| Crystal | Symmetry | Case | Method | Au quadrupole splitting [mm/s] |
|---|---|---|---|---|
| TiPtAuZn | F-43m | 197Au Mössbauer effect | DFT-r2SCAN | 0.00 |